Calculated properties

[r²SCAN] tetragonal Co3MnN4 (I-42m, No. 121): net magnetic moment μ = 0.04 Bohr magnetons per atom
[PBE] tetragonal SrBe2Si2 (I4/mmm, No. 139): net magnetic moment μ = 0.00 Bohr magnetons per atom
[r2SCAN+U] triclinic Li4MnFe3O8 (P-1, No. 2): net magnetic moment μ = 0.00 Bohr magnetons per atom
[PBE] LiCuAl2 (Cmcm): net magnetic moment μ = 0.00 Bohr magnetons per atom
[r2SCAN+D4] Ag2S (P42/nnm): net magnetic moment μ = 0.00 Bohr magnetons per atom
[r²SCAN] orthorhombic PrMg6Pt3 (Amm2, No. 38) (remark: 4f moments left out): net magnetic moment μ = 0.00 Bohr magnetons per atom
[HSE06] double perovskite Sr2InTaO6: net magnetic moment μ = 0.00 Bohr magnetons per atom
[r2SCAN+rVV10] orthorhombic KOH·3H2O (Amm2, No. 38): net magnetic moment μ = 0.00 Bohr magnetons per atom
[r²SCAN] orthorhombic Y2CuO4 (Cmce, No. 64): net magnetic moment μ = 0.00 Bohr magnetons per atom
[r2SCAN+U] Cr3WO8 (P2): net magnetic moment μ = 0.67 Bohr magnetons per atom
[r2SCAN+U] monoclinic Li2Co2(SO4)3 (C2, No. 5): net magnetic moment μ = 0.00 Bohr magnetons per atom
[r2SCAN+rVV10] monoclinic As2SeS (P2_1, No. 4): net magnetic moment μ = 0.00 Bohr magnetons per atom
[r²SCAN] cubic Th3Pd3Sb4 (I-43d, No. 220): net magnetic moment μ = 0.00 Bohr magnetons per atom
[r2SCAN+U] La4Fe3RuO12 (P-1): net magnetic moment μ = 0.20 Bohr magnetons per atom
[r²SCAN] trigonal Sr3Mg2Cu2P4 (P-3m1, No. 164): net magnetic moment μ = 0.00 Bohr magnetons per atom
[r²SCAN] rhombohedral NaBaTiNbO6 (R3m, No. 160): net magnetic moment μ = 0.00 Bohr magnetons per atom